Compound; Case; Theory; Remark; Result
ZrO2/SiO2 on Si(001); "Si dangling bond (backed by three Si) (charge -1; 0.2 Å into the Si from the Si/SiO2 interface at the channel's upper face; nearest its centre are Si at 0.0 Å, Si at 2.4 Å and Si at 2.4 Å) in a stack"; PBEsol on HSE06 geometries; "atoms' shifts narrowly missed their lab check; one small model of the interface"; "defect-induced initial-state Si 2p CLS of a single atom at 0.0 Å from the centre of the defect -0.98 eV; change in Si 2p binding energy on introducing the defect (initial-state model, single atom, lower in value of 2 kinds of site 2.4 Å from the defect centre) -0.53 eV; initial-state contribution to the defect-induced Si 2p binding-energy shift ΔEB, averaged over 2 atoms 2.4 Å from the defect center (algebraically higher of 2 distinct shifts at that distance) -0.42 eV; defect-induced initial-state O 1s CLS of a single atom at 3.4 Å from the centre of the defect -0.44 eV; defect-induced initial-state Si 2p CLS of a single atom at 3.7 Å from the centre of the defect -0.36 eV; defect-induced initial-state Si 2p CLS of a single atom at 3.8 Å from the centre of the defect -0.36 eV"
HfSiO4-covered Si(001); "Si dangling bond (backed by two Si and one O) (charge 0; spin moment 1 μB; 0.6 Å into the Si from the interface; nearest its centre are Si at 0.0 Å, O at 1.7 Å and Si at 2.3 Å) in a stack"; PBEsol on HSE06 geometries; "atoms' shifts narrowly missed their lab check; one small model of the interface"; "defect-induced initial-state Si 2p CLS of a single atom at 0.0 Å from the centre of the defect 0.22 eV; defect-induced initial-state O 1s CLS of a single atom at 1.7 Å from the centre of the defect 0.08 eV; defect-induced Si 2p core-level binding energy shift (initial-state approximation, mean of 2 atoms at 2.3 Å from the defect centre) 0.10 eV; defect-induced initial-state Si 2p CLS of a single atom at 3.1 Å from the centre of the defect 0.03 eV; defect-induced initial-state O 1s CLS of a single atom at 3.4 Å from the centre of the defect -0.11 eV; defect-induced initial-state Si 2p CLS of a single atom at 3.6 Å from the centre of the defect 0.04 eV"
Si4O5N2-covered Si(001); "interstitial H (charge 0; spin moment 1 μB; at the interface; nearest its centre are H at 0.0 Å, Si at 1.5 Å and O at 2.4 Å) in a stack"; PBEsol on HSE06 geometries; "atoms' shifts narrowly missed their lab check; one small model of the interface; atoms move off their sites"; "defect-induced initial-state Si 2p CLS of a single atom at 3.0 Å from the centre of the defect 0.39 eV; defect-induced initial-state O 1s CLS of a single atom at 3.0 Å from the centre of the defect 0.02 eV; defect-induced initial-state Si 2p CLS of a single atom at 3.1 Å from the centre of the defect 0.03 eV; change in Si 2p binding energy on introducing the defect (initial-state model, single atom, lower in value of 2 kinds of site 3.2 Å from the defect centre) -0.26 eV; defect-induced Si 2p core-level binding energy shift (initial-state approximation, single atom at 3.2 Å from the defect centre, higher-valued of 2 groups there) 0.11 eV; defect-induced O 1s core-level binding energy shift (initial-state approximation, mean of 2 atoms at 3.2 Å from the defect centre) -0.01 eV"
SiO2 layer on the 4H-SiC(1-100) surface; "C vacancy (charge +2; 3.7 Å into the 4H-SiC from the interface; nearest its centre are Si at 2.0 Å, Si at 2.0 Å and Si at 2.0 Å) in a stack"; PBEsol on HSE06 geometries; "atoms' shifts narrowly missed their lab check; one small model of the interface"; "defect-induced Si 2p XPS binding energy shift in the initial-state approximation, averaged over the 2 atoms forming the lower-valued of 2 sets located 2.0 Å from the center of the defect 1.40 eV; defect-induced Si 2p core-level binding energy shift (initial-state approximation, single atom at 2.0 Å from the defect centre, higher-valued of 2 groups there) 1.49 eV; defect-induced initial-state Si 2p CLS of a single atom at 2.1 Å from the centre of the defect 1.58 eV; defect-induced initial-state C 1s CLS of a single atom at 3.0 Å from the centre of the defect 1.13 eV; initial-state C 1s shift from the defect for the 3rd highest-valued of 3 atom sorts at 3.1 Å from the defect's centre, averaged over 3 atoms 1.03 eV; initial-state C 1s CLS due to the defect, average of 6 atoms at r = 3.1 Å from the defect center, the 2nd highest of 3 sets at that distance 1.09 eV"